transition-state theory with Eckart tunneling on PW6B95-D3(BJ)//ωB97X-D3(BJ) predicts that the ligand redistribution PtF6(g) + Ga(CH3)3(g) → Pt(CH3)F5(g) + Ga(CH3)2F(g) (remark: not checked against measurements; in ωB97M-V at 300 °C it's limited by collisions, so only an upper bound; a far lower saddle may exist; overstated, as the saddle lies below the reactants; strong spin-orbit coupling is left out) has a log10 of the rate constant in cm³ molecule⁻¹ s⁻¹ (100 °C, high-pressure limit) of -9.6, a log10 of the rate constant in cm³ molecule⁻¹ s⁻¹ (200 °C, high-pressure limit) of -9.6, a log10 of the rate constant in cm³ molecule⁻¹ s⁻¹ (300 °C, high-pressure limit) of -9.5 and a log10 of the rate constant in cm³ molecule⁻¹ s⁻¹ (400 °C, high-pressure limit) of -9.5. HSE06 on r²SCAN geometries gives Ti-substituted 4H-SiC (P63mc, dopant concentration 7.6×10²⁰ cm⁻³, 1.56% of Si positions) (neutral dopant in a periodic supercell, quasi-cubic site with 4 C neighbors, undoped r2SCAN lattice parameters, 3m site symmetry, without SOC) (remark: not checked against measurements; another form is close in energy, and other methods may prefer it) a shift of the valence band edge on doping (aligned at the host's cores) of -0.047 eV, a spectral weight kept by the valence band edge of 97 %, a share of the valence band edge on Ti of 0.8 %, a shift of the conduction band edge on doping (aligned at the host's cores) of -0.049 eV, a spectral weight kept by the conduction band edge of 78 % and a share of the conduction band edge on Ti of 11 %. DD-PBE0 on HSE06 geometries predicts that the (Ti_Mg + H_i) complex in periclase (MgO) (charge 0, spin 1/2, about Cs symmetry, nucleus: Mg with 1 H at 1.84 Å and 6 O at 2.09 to 2.26 Å, 2.87 Å from the atom with the most spin, mean of 2 alike) has a quadrupole coupling eQVzz/h of ²⁵Mg of -2.94 MHz and a net spin on the atom (in its Voronoi cell) of 0.003 electrons. HSE06 ΔSCF on r²SCAN+rVV10 geometries predicts that a W atom (bonded to 6 F, and to N of the surface) of intact adsorbed WF6 on clean GaN(10-10) (coverage 1.01 × 10¹⁴ cm⁻²) (remark: its lab check passed, but had no case like this; partly dissociated, with a bond stretched by over 18%; its calibration, in a metal, may not carry over; less sure, as electrons probably drifted into a level that the hole pulls down; functionals disagree widely; less sure for a transition metal in a compound) has a core-level W 4f7/2 binding energy (from the vacuum level of the adsorbate-free surface, calibrated to one measured line) of 41.89 eV. B3LYP-D4/C-PCM predicts that the fourth transition state in the aqueous cleavage of the Si-C bond of Si(OH)F2-CH3 (a cluster model of a low-k organosilicate) by F⁻ with NH4⁺ (3 further explicit waters, etchant at 1 mol/L, its parts already together, associative path; at this point: Si-C breaks and H transfer) has a Si-C distance (bond to the leaving group) of 2.177 Å and a magnitude of the imaginary frequency of 1503 cm-1. r²SCAN on HSE06 geometries predicts that Sr_Ga in monoclinic Ga2O3 (charge 0, spin 1/2, on the Ga site with 6 O at a mean 2.00 Å, about C1 symmetry, nucleus: Ga with 6 O at 1.93 to 2.08 Å, 3.25 Å from the atom with the most spin) (remark: a lower, rearranged state exists; the isotropic part lacks core polarization; in a test radical the isotropic part was over 25% off the all-electron value) has an isotropic ⁶⁹Ga hyperfine coupling a of -31.5 MHz and an axial ⁶⁹Ga hyperfine coupling b (A∥ = a + 2b) of 0.41 MHz. r2SCAN predicts that wurtzite AlN co-doped with Mg (25% of cation sites) and Ta (12.5% of cation sites) ((0001) epitaxial film, biaxial strain of -3%, alloy modelled by one Al30Mg12Ta6N48 SQS, spatially uniform P reversal passing through hexagonal BN-like layers) (remark: not checked against measurements) has a switching barrier of 460.8 meV per formula unit, an energy of the reversed state relative to the start, with the dopants left in place of -0.9 meV per formula unit and a spontaneous polarization (half the charge switched along c) of 138.0 μC/cm². r2SCAN gives ZrO2:(Al,Cl) in the polar Pca2₁ phase, 6.25% cation-site Al and 3.12% anion-site Cl (cell and ions relaxed to zero stress, single Zr30Al2O62Cl2 SQS cell, single-domain state, 1 along the long axis, 3 along P measured from the fluorite phase) (remark: not checked against measurements) a piezoelectric constant e33 of -1.86 C/m², a piezoelectric constant e31 of -2.92 C/m², a piezoelectric constant e32 of -2.36 C/m², a piezoelectric constant e15 of -0.49 C/m² and a piezoelectric constant e24 of 0.51 C/m². r²SCAN+rVV10 gives the removal of one surface atom as Ge(g) on 8.8 O per nm² adsorbed on fully H-capped Ge(110) (one H on every topmost Ge) (1.36 nm² slab cell) (remark: not checked against measurements; an upper bound) a removal energy (at the easiest site found, with any ligands taken from the surface) of 5.88 eV. r2SCAN predicts that La on Hf's site in HfO2 in Pca21 (net spin 1 μB at charge 0 and 0 μB at charge -1) (remark: the same atoms are lower as another defect) has a mass-weighted displacement ΔQ between the charge states (0/-1) of 2.76 amu^½ Å and a largest displacement of an atom between the charge states (0/-1) of 0.20 Å. rev-vdW-DF2 predicts that Al(C2H5)2Cl(a) → Al(C2H5)2(a) + Cl(a) on the Al-terminated (10-11) face of Ni2Al3 (remark: this method puts whole depositions too far uphill) has a reaction energy (each species adsorbed separately) of -0.16 eV. optB86b-vdW on r²SCAN geometries predicts that interstitial Ga in WC in P-6m2 (remark: not checked against measurements) has a solution energy (against bulk Ga) of 8.11 eV. RPBE gives O interfacial diffusion along the coincidence boundary between Cu(111) and 3C-SiC(111) terminated by Si (lattices matched 13:9 by surface cells, in-plane rotation 13.9°, SiC lattice strained to fit by -1.4% and -1.4%) (remark: the same calculation in r2SCAN missed its lab check; an idealized interface) an activation energy including any defect formation (along [-101]) of 1.84 eV, an activation energy including any defect formation (along [1-21]) of 1.84 eV, an activation energy in the easiest direction minus the bulk's of 1.38 eV and an activation energy in the easiest direction minus the bulk's, plus the segregation energy of -1.15 eV. r²SCAN on HSE06 geometries predicts that the (La_Zr + Sr_Hf) complex in ordered Hf0.5Zr0.5O2 in Pc, #7 (polar orthorhombic phase, Hf and Zr in alternate (001) planes, charge 0, spin 1/2, about C1 symmetry, nucleus: Hf with 7 O at 2.06 to 2.23 Å, 3.19 Å from the atom with the most spin) (remark: the defect's images may have set the spin's place) has a net spin on the atom (in its Voronoi cell) of -0.006 electrons. r2SCAN gives I_i migration in TiSi in Pnma, #62 (I substituting for Si and displacing it when at rest, top saddle along the 3D diffusion path, I bonded to 3 Si and 4 Ti, host Ti shifted off ideal lattice positions) a Bader charge of I of -0.91 e and a Bader volume of I of 22.4 Å³. harmonic transition-state theory on r²SCAN+rVV10//rev-vdW-DF2 predicts that the reaction H2* → 2 H* on Al-terminated γ-TiAl(110) precovered with 7.3 I per nm² (slab cell with a surface area of 1.37 nm²) (remark: the same calculation in rev-vdW-DF2 missed its lab check on clean surfaces' barriers; the surface itself rearranges; the layer rearranges into a lower form than its reference; an adsorbed state may be short-lived; counts from the reactant's rearranged layer; the search may have missed a lower arrangement of the layer; may include a further rebuilding of the surface; the saddle is mainly another motion than the bond's breaking; the slab's lower magnetic state isn't used) has a log10 of the forward rate constant in s⁻¹ (200 °C) of 2.0, a log10 of the forward rate constant in s⁻¹ (300 °C) of 3.4, a log10 of the forward rate constant in s⁻¹ (400 °C) of 4.4 and a log10 of the backward rate constant in s⁻¹ (300 °C, per site at unit coverages) of -11.8.